First-principles data

Task: estimate the DFT-r2SCAN result for rhombohedral Zn4AgAu3 (R-3m, no. 166) (sheared by +1.12% between the [0001] and [11-20] axes) (remark: without LO-TO splitting).
Answer: maximum zone-center phonon frequency (no LO-TO splitting) 159 cm^-1

Q: What does DFT-PBEsol give for tetragonal GaIr3 (P4/mmm, no. 123) (remark: without LO-TO splitting)?
A: The maximum zone-center phonon frequency (no LO-TO splitting) is 213 cm^-1.